Calculated properties

When an O atom (bonded to 2 In and 1 Ga; to 3 In and 1 Ga without the defect; 3.30 Å from the defect) at an O vacancy holding two H (charge +2; as one H on metal and a hydroxyl; the missing O was bonded to 2 In, 1 Ga and 1 Zn; nearest metals Zn at 2.0 Å, Ga at 2.1 Å, In at 2.6 Å, In at 2.7 Å and Ga at 3.3 Å) in low-density amorphous structure of InGaZnO4 at 4.75 grams per cubic centimetre is calculated with LAK on r2SCAN geometries (remark: such values missed their lab check; a learned potential made the glass), the ¹⁷O NMR quadrupolar coupling parameter C_Q is 2.15 MHz.

We ran r2SCAN with semicore states on an O atom (bonded to 3 In at 2.01 to 2.21 Å) in amorphous InGaZnO_x (In/Ga/Zn molar ratio 3/1/2) (quenched sample no. 5, free of defects) (remark: such values missed their lab check; a learned potential made the glass) and found that its ¹⁷O NMR quadrupolar coupling parameter C_Q is 4.30 MHz.

When an O atom (bonded to 3 In and 1 Ga; 3.42 Å from the defect) at an O vacancy (charge 0; the missing O was bonded to 3 In; nearest metals In at 1.7 Å, In at 1.9 Å, In at 2.3 Å, In at 3.1 Å and Ga at 3.3 Å) in amorphous InGaZnO_x (In/Ga/Zn molar ratio 2/1/1) is calculated with DFT-r2SCAN (remark: such values missed their lab check; a learned potential made the glass), the ¹⁷O NMR quadrupolar coupling parameter C_Q is -1.47 MHz and the EFG asymmetry parameter η is 0.58.

When an O atom (bonded to 3 In and 1 Zn at 1.98 to 2.24 Å) in amorphous In-Ga-Zn oxide (In:Ga:Zn = 2:2:1) (defect-free, quenched sample 1) is calculated with DFT-r2SCAN (remark: such values missed their lab check; a learned potential made the glass; the sign means little, as η is near 1), the ¹⁷O NMR quadrupolar coupling parameter C_Q is -1.57 MHz and the EFG asymmetry parameter η is 0.92.